Simulation summary

TiCo4Pt in F-43m, neutral Co vacancy, 24-atom cell, from the pure elements by r2SCAN+rVV10 (remark: doubtful) -> formation energy 1.11 eV